{"compound": "gas-phase DEA pathway from CH3CF3 to the fragment anion CH3⁻ and its neutral counterpart CF3", "system": "parent molecule: 1,1,1-trifluoroethane", "method": "ωB97M-V//ωB97X-D3(BJ)", "remark": "not checked against measurements", "thermochemical threshold energy at 0 K [eV]": 4.38}